With ωB97M-V//ωB97X-D3(BJ), we obtain for gaseous PH2(NEtMe) (name: (ethylmethylamino)phosphine) (remark: not checked against measurements) a vertical ionization energy of 8.55 eV and an adiabatic ionization energy of 7.75 eV.

With CCSD(T)//ωB97X-D3(BJ), we obtain for the gas-phase ion-pair formation e⁻ + AlCl2(NCO) → AlCl(NCO)⁺ + Cl⁻ + e⁻ (remark: not checked against measurements) a thermochemical threshold energy at 0 K of 9.21 eV.

Calculations on RuCp2 adsorbed on a free monolayer of h-BN (associative (non-dissociative) adsorption at 0.74 nm⁻²) with HSE06-D3//r2SCAN+rVV10 (remark: not checked against measurements) yield an adsorption energy (negative if bound) of -0.51 eV.

With DD-r2SCAN + one-dimensional multiphonon theory with HSE06 coupling, we obtain for N_Al in AlN (spin-polarized, total moment 2 μB at charge state -2 and 1 μB at charge state -3, not the lowest-energy structure but a metastable one at charge state -3) (remark: such values missed their lab check badly, and real capture can be far faster) a direct multiphonon capture cross-section at 300 K (electron capture at charge -2) of 7.3e-19 cm².

Calculations on an O atom (bonded to 2 In, 1 Ga and 1 Zn at 1.95 to 2.34 Å) in amorphous multicomponent oxide with In, Ga and Zn cations in a mole ratio of 5:1:3 (pristine, quenched model 4) with r2SCAN with semicore states (remark: such values missed their lab check; a learned potential made the glass) yield a quadrupole coupling C_Q of ¹⁷O of -2.00 MHz.

Calculations on gaseous TaO2Cl (name: chlorodioxotantalum) with ωB97M-V without VV10//ωB97X-D3(BJ) yield a dipole moment of 5.16 D.

Calculations on the gas-phase reaction Te(NiPr2)2 → Te(NiPr2) + NiPr2 with PBE0-D3(BJ) yield a Te-N distance to the leaving ligand in the reactant of 1.999 Å, a total Wiberg-Mayer bond order to the leaving ligand of 0.88, a relaxed force constant of the bond that breaks of 257 N/m, a Bader charge on the leaving ligand in the reactant of -0.47 e and an electronic dissociation energy to unrelaxed fragments of 185 kJ/mol.

Calculations on the reaction SiH4(g) → SiH3* + H* (dissociative adsorption; SiH3 goes to the Sn atom and H to the Ge atom) at neighbouring atoms of two dimers in one row (bare Ge and bare Sn) on clean germanium (001) surface with a 2×1 reconstruction (2.56 nm² simulation cell) with transition-state theory on rev-vdW-DF2//r2SCAN+rVV10 (remark: r2SCAN+rVV10 missed its lab check on barriers) yield a log10 of the rate of crossing the barrier in s⁻¹ (from the gas at 1 Torr, per free site, 300 °C) of -1.4, a log10 of the rate of crossing the barrier in s⁻¹ (from the gas at 1 Torr, per free site, 400 °C) of -0.8, a log10 of the rate of crossing the barrier in s⁻¹ (from the gas at 1 Torr, per free site, 500 °C) of -0.3, a log10 of the rate constant of crossing the barrier in s⁻¹ (from the adsorbed state, 300 °C) of 5.9, a log10 of the rate constant of crossing the barrier in s⁻¹ (from the adsorbed state, 400 °C) of 6.8 and a log10 of the rate constant of crossing the barrier in s⁻¹ (from the adsorbed state, 500 °C) of 7.4.

With LAK ΔSCF on r2SCAN geometries, we obtain for an O atom (neighbours Zn at 2.12 Å (which has 4 O), In at 2.13 Å (5 O), In at 2.16 Å (5 O), Zn at 2.17 Å (5 O); 2.27 Å from the defect) at an O vacancy (charge +2; the missing O was bonded to 1 In and 3 Zn; nearest metals Zn at 2.0 Å, In at 2.3 Å, Zn at 2.4 Å, Zn at 2.5 Å and In at 3.6 Å) in amorphous In-Ga-Zn oxide (In:Ga:Zn = 5:1:6) (remark: not checked against measurements; a learned potential made the glass; without the cell's charged background, about 0.2 eV higher per unit of positive charge) a core-level O 1s binding-energy shift (relative to its element's mean in the defect-free film) of 0.28 eV.

With DFT-r2SCAN, we obtain for the fcc Cu(111) / ~10 Å melt-quenched TiN / fcc Cu(111) junction (mean of 3 small samples, listed from the bottom up, close-packed rows parallel, the two leads aligned) (remark: this method missed its lab check; a learned potential made the glass) a rigid work of separation (at the weakest rigid cut) of 2.20 J/m² and a relaxed work of separation (at the weakest rigid cut) of 1.57 J/m².

With PBEsol ΔSCF on r2SCAN+rVV10 geometries, we obtain for a surface Al atom (bonded to 6 Ni and 2 Al, and to 2 F and N of the adsorbate; 0.4 Å above the adsorbate-free surface's top heavy atom) beside reacted NF3 (split into N (on Al and Ni) and 3 × F (on Al)) on bare NiAl(110) surface (θ = 1.08 nm⁻²) (remark: its lab check passed, but had no case like this; its calibration, in a metal, may not carry over; other products may be lower) a core-level Al 2p3/2 binding energy (from the Fermi level, calibrated to one measured line) of 73.93 eV.

With HSE06 on r2SCAN geometries, we obtain for an In atom (bonded to 5 O; 3.90 Å from the defect) at an O vacancy (charge 0; the missing O was bonded to 3 In and 1 Zn; nearest metals In at 1.2 Å, Zn at 2.1 Å, In at 2.3 Å, In at 3.1 Å and In at 3.2 Å) in amorphous indium-zinc oxide (1:2 In:Zn) (remark: such values missed their lab check, which had only other elements; a learned potential made the glass; the structure isn't a minimum in HSE06) a quadrupole coupling C_Q of ¹¹⁵In of -159 MHz.

With HSE06 on r2SCAN+rVV10 geometries, we obtain for a free-standing (100) film of 3 cation layers cut from rutile (P42/mnm) TiO2 (bare) (remark: not checked against measurements) a surface energy (mean of both faces) of 0.89 J/m² and a magnitude of the difference between its faces' vacuum levels of 0.00 eV.

Calculations on gaseous Hdmpd (name: 2,4-dimethyl-1,3-pentadiene) with PBE0-D3(BJ)//ωB97X-D3(BJ) yield a vertical ionization energy of 8.17 eV and an adiabatic ionization energy of 7.67 eV.

With DFT-r2SCAN, we obtain for an O atom (bonded to 1 In, 1 Ga and 1 Zn; 2.28 Å from the defect) at an O vacancy (charge +2; the missing O was bonded to 3 Ga; nearest metals Ga at 1.9 Å, Ga at 1.9 Å, Ga at 2.4 Å, Zn at 2.7 Å and Zn at 3.1 Å) in amorphous multicomponent oxide with In, Ga and Zn cations in a mole ratio of 1:3:2 (remark: such values missed their lab check; a learned potential made the glass; the sign means little, as η is near 1) a quadrupole coupling C_Q of ¹⁷O of 5.48 MHz and a field-gradient asymmetry η of 0.91.

With PBEsol on HSE06 geometries, we obtain for Co_i in monoclinic HfO2 (charge +3, spin 1, about Ci symmetry, nucleus: Hf with 7 O at 2.03 to 2.24 Å, 3.0 Å from the atom with the most spin, mean of 2 alike) (remark: another electronic state than HSE06's) a net spin on the atom (in its Voronoi cell) of 0.003 electrons.

Calculations on ion-pair production in the gas phase (e + GeCl(NH2)2 → GeCl(NH2)⁺ + NH2⁻ + e) with CCSD(T)//ωB97X-D3(BJ) (remark: not checked against measurements) yield a thermochemical threshold energy at 0 K of 10.25 eV.

Calculations on Si(100) 2×1 with both atoms of every dimer bearing one H, after 2.5 HCl per nm² have adsorbed (in-plane supercell area: 1.18 nm2) with r2SCAN+rVV10 (remark: a rebuilt layer, which a real surface needn't reach; from a provisional projection) yield a mean Cl-Si ICOHP (added Cl bonded to 1 Si) of -7.04 eV and a mean Cl-Si bond order ICOBI (added Cl bonded to 1 Si) of 0.89.

With DFT-PBEsol, we obtain for 2-atom Au cluster on a free-standing MoS2 monolayer with 1/16 of the top-layer S atoms removed (lowest-energy isomer identified, without surface reaction) (remark: the same calculation in r2SCAN+rVV10 missed its lab check; each separated part has a vacancy of its own) a binding energy per atom against isolated adatoms (positive if bound) of -0.38 eV and an energy to detach one atom as an isolated adatom of -0.75 eV.

With a mean-field microkinetic model on rev-vdW-DF2 (worse than guessing on published processes), we obtain for thermal ALD Ru on Ru(0001), pulse sequence RuCl4 → NH3 → H2 (doses: 10 Pa for 2 s then 100 Pa for 10 s then 100 Pa for 10 s, with 5 s purges) (remark: this model missed its lab check; no growth of Ru; that may be false, as this functional puts deposition too far uphill) a net Ru growth per cycle (100 °C) of 0.00 atoms/nm².

With scalar-relativistic ωB97M-V, we obtain for a free pair of neutral cesium and platinum atoms (lowest state found, referenced to the free atoms) (remark: not checked against measurements; lacks spin-orbit coupling, which matters here) an interaction energy (1.2 Å apart) of 137.7 eV, an interaction energy (1.3 Å apart) of 87.26 eV, an interaction energy (1.4 Å apart) of 55.17 eV, an interaction energy (1.5 Å apart) of 34.47 eV, an interaction energy (1.6 Å apart) of 21.00 eV and an interaction energy (1.8 Å apart) of 6.544 eV.

With transition-state theory on ωB97M-V//r2SCAN+rVV10, we obtain for SiCl4 adsorbed on non-crystalline SiO2 with 4.1 surface OH groups per square nanometer (1.45 nm² surface unit cell, gas-phase pressure of 10 Pa) (remark: not checked against measurements; one patch of a glass that a learned potential made; the reference surface relaxed to a lower form; the slab has a lower form) a log10 of the equilibrium fractional coverage by the intact molecule, ignoring reactions (250 °C) of -6.6.

Calculations on substitutional C on the S site of freestanding single-layer Janus MoSSe (2H phase) with r2SCAN+rVV10 (remark: not checked against measurements) yield a formation energy when neutral (from graphite and α-S) of 3.87 eV.

With r2SCAN-D4/SMD//B3LYP-D4 with no outer waters, we obtain for [Cr(H2O)6]³⁺(aq) + C3H3N2⁻(aq) ⇌ [Cr(C3H4N2)(OH)(H2O)4]²⁺(aq) + H2O (ligand, in any protonation state: imidazole) (remark: the same calculation in ωB97M-V/SMD missed its lab check; the method's mean absolute error on like measurements is 8.8 log units) a log10 of the binding constant at 25 °C of 29.1.